Calculated properties

| crystal | symmetry | system | functional | ρ_calc [g/cc] | volume dilatation referred to a perfect lattice of as many sites (uncertain by no less than 0.5 percentage points) [%] |
|---|---|---|---|---|---|
| WSi2 | I4/mmm | randomly placed B atoms on Si sites, 12.2 per 100 lattice sites, or 18% of the Si sites | PBEsol | 10.2 | -4.9 |